Calculated properties

HfSiO4 (hafnium silicate) (space group I41/amd), complex formed by a Ti dopant on a Hf site and a N dopant on an O site, q = -1 by r2SCAN meta-GGA (remark: such values missed their lab check) → ΔE_B(O 1s) w.r.t. perfect bulk (initial-state approx., 1 atom, 2.2 Å from defect center) -0.41 eV, initial-state O 1s core-level binding energy shift relative to the pristine crystal, averaged over 2 atoms at 2.4 Å from the defect center (lower value of 2 inequivalent site types at that distance) -0.46 eV, average initial-state O 1s core-level shift (CLS, binding-energy scale) from pristine bulk for 2 atoms in the shell 2.4 Å from the defect center, higher in value of the shell's 2 environments -0.38 eV, ΔE_B(Si 2p) w.r.t. perfect bulk (initial-state approx., 1 atom, 2.5 Å from defect center) -0.63 eV, ΔE_B(O 1s) w.r.t. perfect bulk (initial-state approx., 1 atom, 3.1 Å from defect center) -0.79 eV, ΔE_B(O 1s) w.r.t. perfect bulk (initial-state approx., 1 atom, 3.2 Å from defect center) -0.76 eV
cleavage of the IrO–cod bond of adsorbed IrO(cod) on the (100) surface of Ir, cod: 1,5-cyclooctadiene by rev-vdW-DF2 (remark: this method missed its lab check; further bonds break past the saddle) → transition-state energy relative to the adsorbed reactant 2.47 eV
a-In–Ga–Zn–O with cation ratio In:Ga:Zn = 1:3:2, O atom (neighbours Ga at 1.94 Å (which has 4 O), Zn at 1.98 Å (4 O), Ga at 1.99 Å (6 O); 2.19 Å from the defect) at an O vacancy (charge 0; the missing O was bonded to 3 Ga; nearest metals Ga at 1.6 Å, Ga at 2.5 Å, Zn at 2.6 Å, Ga at 2.6 Å and Ga at 3.3 Å), 1 eV broadening, energies calibrated against the measured ZnO peak by r2SCAN with half a core hole (remark: not checked against measurements; a learned potential made the glass) → X-ray absorption cross-section σ at O K-edge peak 1 of 3 1.14 Mb, σ_abs at O K-edge peak 2 of 3 0.91 Mb, O K-edge XAS peak height (absolute cross section, 3rd of 3 peaks) 0.90 Mb
gaseous Rh(PF3)4, name: tetrakis(trifluorophosphine)rhodium by binary-encounter-Bethe (BEB) theory on G0W0 levels//ωB97X-D3(BJ) (remark: not checked against measurements) → k_iz (Maxwellian, T_e = 2 eV) 4.9e-16 m³/s, k_iz (Maxwellian, T_e = 3 eV) 3.6e-15 m³/s, k_iz (Maxwellian, T_e = 5 eV) 2.5e-14 m³/s, k_iz (Maxwellian, T_e = 10 eV) 1.5e-13 m³/s
alpha-alumina, complex formed by a Mg dopant on an Al site and a C dopant on an Al site, lowest-energy structure taken separately for each charge by HSE06 hybrid DFT (remark: the supercell may bias an open shell's anisotropy; not checked against measurements) → strain derivative of the defect formation energy, dE_f/dε, for biaxial tension in the (001) plane, q = +1, E_F at the VBM 26 meV/%, strain derivative of the defect formation energy for uniaxial stress along [100] (tensile strain positive), charge state +1, E_F at the VBM, minimum over defect orientations -11 meV/%, maximum strain derivative of the defect formation energy over orientations, uniaxial tension along [100], charge state +1, Fermi level at the VBM 29 meV/%
reaction 2 Ru(Me-amd)2(CO)2(g) + 3 SiH4(g) → Ru2Si3(s) + 4 CH3NCCH2(g) + 2 C2H4(g) + 4 CO(g) + 4 H2(g) + 4 NH3(g), Me-amd: N,N'-dimethylacetamidinate by ωB97M(2) with measured sublimation enthalpies and rev-vdW-DF2's formation energy of the solid (remark: the same calculation in ωB97M-V missed its lab check) → ΔH(298 K) of reaction 5.05 eV
rutile SnO2 (space group P42/mnm), Mo on Sn's site, charge +1, spin 1/2, about D2h symmetry, nucleus: O with 1 Mo at 1.95 Å and 2 Sn at 2.15 Å, 1.95 Å from the atom with the most spin, mean of 2 alike by HSE06 hybrid DFT → atomic p spin population ρ_p (PAW sphere) -0.017 electrons
diffusion of the interstitial O along the coincidence interface of Si-terminated CoSi2(111) with two sheets of graphene, commensurate 3:7 surface cells, θ = 10.9°, ε(graphene) = 0.1%, 0.1% by rev-vdW-DF2 (remark: the same calculation in r2SCAN missed its lab check; an idealized interface) → migration energy barrier in the [-101] direction 0.58 eV, migration energy barrier in the [1-21] direction 0.58 eV, lowest-direction migration energy relative to bulk -0.30 eV, migration barrier in the easiest direction minus the bulk's, plus the segregation energy -1.68 eV
thermal ALD of Pt on Pt(111) from Pt(acac)2, then O2, then CH3OH, doses: 10 Pa for 2 s then 100 Pa for 10 s then 100 Pa for 10 s, with 5 s purges, acac: acetylacetonate by a mean-field microkinetic model on optB88-vdW//rev-vdW-DF2 (worse than guessing on published processes) (remark: this model missed its lab check; depends on steps whose barriers are unknown; the model has no sink for the precursor's carbon, so any that stays limits growth; self-limited growth) → net growth per cycle (GPC) of Pt at 300 °C 4.8 atoms/nm²
rock salt magnesium oxide, complex formed by a Sc dopant on a Mg site and a F dopant on an O site, charge state +1, total spin 1/2, approximate point group C2v by PBEsol on HSE06 geometries → total spin population on the F atoms 0.04 electrons, total spin population on the Mg atoms 0.23 electrons, total spin population on the O atoms 0.23 electrons, total spin population on the Sc atoms 0.50 electrons
a-In–Ga–Zn–O with cation ratio In:Ga:Zn = 2:1:1, H on metal at interstitial H (charge -1) by HSE06 on r2SCAN geometries (remark: such values missed their lab check, which had only other elements; a learned potential made the glass; some sites aren't minima in HSE06; some sites include a lasting rearrangement of the glass; most sites probably have a lower form) → absolute ²H quadrupole coupling constant C_Q, averaged over 32 sites 0.061 MHz, smallest absolute ²H quadrupole coupling constant C_Q among 32 sites 0.032 MHz, maximum magnitude of the ²H quadrupolar coupling constant C_Q over 32 sites 0.084 MHz, 1σ dispersion in the magnitude of C_Q (e²qQ/h) for ²H over 32 sites 0.015 MHz, average of abs(C_Q) for hydrogen-2 over the 4 sites where it is bound to 1 In 0.057 MHz, average of abs(C_Q) for hydrogen-2 over the 7 sites where it is bound to 2 In 0.062 MHz
bare tetragonal SrTiO3(001), SrO-ended, ordered monolayer of the phosphonic acid C6H7O3P (R-PO(OH)2 → RPO3H* + H*, R = phenyl, H* on a surface anion), coverage 4.95 molecules nm⁻², 3 per surface cell by BEEF-vdW on rev-vdW-DF2 geometries (remark: not checked against measurements) → reaction energy per molecule relative to the uncoated surface and gas-phase molecules (negative = favorable) -2.34 eV
Ni2Al3 (space group P-3m1), free-standing 0.2 nm thick (11-20) film, 1 atomic layer, 300 K, current along [1-100] by PBEsol on rescaled r2SCAN geometries (remark: not checked against measurements) → ballistic conductance per unit width for a Fermi level shift of -0.2 eV 2.22 G₀/nm, ballistic conductance per unit width for a Fermi level shift of -0.1 eV 2.78 G₀/nm, ballistic conductance per unit width for a Fermi level shift of +0.1 eV 3.08 G₀/nm, ballistic conductance per unit width for a Fermi level shift of +0.2 eV 2.93 G₀/nm
3C-silicon carbide, complex formed by the H interstitial and a N dopant on a C site, 3C polytype, charge 0, C2v symmetry, local vibrational mode: the 2nd highest of 4 by RPBE at r2SCAN's lattice → harmonic frequency 1424 cm⁻¹
Cu (copper) (space group Fm-3m), substitutional Zn-F pair (both on Cu sites), supercell of 108 sites, relaxed pair distance 4.33 Å, unrelaxed 4.37 Å, 1 shared host neighbour by PBEsol on rescaled r2SCAN geometries (remark: the same calculation in r2SCAN missed its lab check on indium's pairs in Cu and Ag) → E_b (positive if bound) -0.006 eV
β-Si3N4(0001) with NH2 and NH coverages of 6.0 and 6.0 nm⁻², band of the umbrella of CH3 bonded to C (one mode per cell) at the reacting site after the step N-H* + Si(nPr)(OMe)3 → N-Si(nPr)(OMe)2* + MeOH, supercell cross-section 1.5 nm² by r2SCAN+rVV10 (remark: not checked against measurements; the product may have lower forms) → absolute IR intensity A per cell (E-field perpendicular to the surface) 1.4 km/mol
α-cristobalite SiO2(101) surface with 4.9 single silanol groups per nm², band of the O-H stretch of hydrogen-bonded OH bonded to Si (mixed with the O-H stretch of hydrogen-bonded OH bonded to Hf and Si; one mode per cell) at the reacting site after the step O-HfI3* + H2O → O-HfI2(OH)* + HI (earlier: HfI4 binds at O-H and loses I as HI), supercell cross-section 1.6 nm² by rev-vdW-DF2 (remark: not checked against measurements; the product may have lower forms) → absolute IR intensity A per cell (E-field perpendicular to the surface) 40 km/mol
gaseous Co(iPr-amd)2, name: bis(N,N'-diisopropylacetamidinato)cobalt by ωB97M-V without VV10//ωB97X-D3(BJ) → net dipole moment 0.09 D
In-Ga-O in the amorphous phase (In:Ga at. ratio 1:1), Ga atom (bonded to 4 O at 1.82 to 1.86 Å), quenched sample no. 8, free of defects by r2SCAN with semicore states (remark: such values missed their lab check; a learned potential made the glass) → quadrupole interaction constant C_Q of the ⁷¹Ga nucleus 18.3 MHz
gas-phase dissociative ionization e⁻ + NbF4(OtBu) → NbF3(OtBu)⁺ + F + 2 e⁻ by ωB97M-V//ωB97X-D3(BJ) (remark: not checked against measurements) → thermodynamic threshold (T = 0 K) 12.16 eV
gaseous TiH(iPr)3⁻, doublet, anion of: hydridotriisopropyltitanium by ωB97X-D3(BJ) → lowest Hirshfeld spin population on one isopropyl ligand 0.02, highest Hirshfeld spin population on one isopropyl ligand 0.03
SiI3OCH(CH2N(CH3)2)(CH3) adsorbed on Ni/Si-terminated NiSi(010) (axes b < a < c) by detailed balance with unit sticking on rev-vdW-DF2 (remark: this method missed its lab check on binding energies; the surface itself rearranges) → log10 of the thermal desorption rate constant k_des in s⁻¹ at 200 °C 1.5, log10 of the thermal desorption rate constant k_des in s⁻¹ at 300 °C 4.6, log10 of the thermal desorption rate constant k_des in s⁻¹ at 400 °C 6.8
bare Ru(0001), band of the antisymmetric Mo-F stretch of F bonded to Mo and Ru (mixed with the Ru-F stretch of F bonded to Mo and Ru; skeletal bend at Mo bonded to five F and three Ru; the lower in wavenumber of 2 such; one mode per cell) at the reacting site after the step MoF6 → MoF5* + F*, 1.0 nm² cell by DFT (PBEsol) (remark: not checked against measurements; the product may have lower forms) → absolute IR intensity A per cell (E-field perpendicular to the surface) 4.8 km/mol
c-indium oxide, complex formed by a vacant In site and a Mo dopant on an In site, on In bonded to 6 O at 2.18 Å on average and In bonded to 6 O at 2.19 Å on average, magnetization 1 μB per cell at charge +1 and 0 μB per cell at charge 0 by DD-r2SCAN (remark: one charge is never the lowest (negative U)) → (0/+) CTL above the VBM 1.61 eV, (0/+) CTL below the CBM 1.91 eV